DFT results

Formula & Theory & Remark & Work function of the separated electrode [eV] & Unrelaxed W$_{sep}$ [J/m²] \\
\hline
crystalline AuMo/a-HfO$_2$, with 7 interfacial O atoms per nm² & r2SCAN & a learned potential made the glass & 5.533 & 3.013 \\